Calculated properties

## germanium-selenium-sulfur glass (29 at.% Ge, 36 at.% Se and 35 at.% S)
r²SCAN+rVV10 results
remark: a learned potential made the glass
density: 3.419 g/cm³
Young's modulus: 14.5 GPa
mean coordination: 2.58
mean bond length: 2.299 Å
formation energy: -0.217 eV/atom

## Si22.8Al14O57N6.3 glass
r²SCAN+rVV10 results
remark: a learned potential made the glass
density: 2.688 g/cm³
Young's modulus: 111 GPa
mean coordination of the cations: 4.14
mean bond length: 1.709 Å
formation energy: -2.81 eV/atom

## Ti31.5Pb2.7O65.8 glass
r²SCAN+rVV10 results
remark: a learned potential made the glass
density: 4.404 g/cm³
Young's modulus: 105 GPa
mean coordination of the cations: 5.74
mean bond length: 1.996 Å
formation energy: -3.20 eV/atom

## glassy Fe3CoP
r²SCAN results
remark: a learned potential made the glass
density: 7.387 g/cm³
mean coordination: 12.3
mean bond length: 2.543 Å
formation energy: -0.132 eV/atom

## amorphous Ge18Ga10S40Te32
r²SCAN+rVV10 results
remark: a learned potential made the glass
density: 4.128 g/cm³
Young's modulus: 21.9 GPa
mean coordination: 2.70
mean bond length: 2.419 Å
formation energy: -0.245 eV/atom

## germanium-sulfur glass (16 at.% Ge and 84 at.% S)
a learned potential results
density: 2.236 g/cm³
number density: 34.92 atoms/nm³
mean coordination: 2.322

## germanium-silicon-sulfur glass (7 at.% Ge, 13 at.% Si and 80 at.% S)
a learned potential results
density: 1.919 g/cm³
number density: 33.60 atoms/nm³
mean coordination: 2.411

## germanium-arsenic-sulfur glass (15 at.% Ge, 19 at.% As and 66 at.% S)
a learned potential results
density: 2.648 g/cm³
number density: 34.45 atoms/nm³
mean coordination: 2.494

## silver-germanium-tellurium-sulfur glass (21 at.% Ag, 23 at.% Ge, 26 at.% Te and 30 at.% S)
r²SCAN+rVV10 results
remark: a learned potential made the glass
density: 5.233 g/cm³
Young's modulus: 30.3 GPa
mean coordination: 3.64
mean bond length: 2.603 Å
formation energy: -0.0980 eV/atom

## Ge2Te3Se2S3 glass
r²SCAN+rVV10 results
remark: a learned potential made the glass
density: 4.134 g/cm³
Young's modulus: 15.4 GPa
mean coordination: 2.46
mean bond length: 2.426 Å
formation energy: -0.107 eV/atom

## amorphous Ge22Ag15S63
r²SCAN+rVV10 results
remark: a learned potential made the glass
density: 3.732 g/cm³
Young's modulus: 27.8 GPa
mean coordination: 3.10
mean bond length: 2.363 Å
formation energy: -0.173 eV/atom

## germanium-antimony-tellurium-selenium glass (47 at.% Ge, 6 at.% Sb, 20 at.% Te and 27 at.% Se)
r²SCAN+rVV10 results
remark: a learned potential made the glass
density: 5.192 g/cm³
Young's modulus: 31.8 GPa
mean coordination: 3.02
mean bond length: 2.590 Å
formation energy: -0.0240 eV/atom